Simulation summary

formula  symmetry  system  functional  remark  workfunction [eV]
(100)-oriented NbTaCN surface  Imm2, No. 44  6.0 Å slab  DFT-PBE  -  4.2
MoPI  P63mc, No. 186  sheet, 2 ML  DFT (r2SCAN)  doubtful  3.3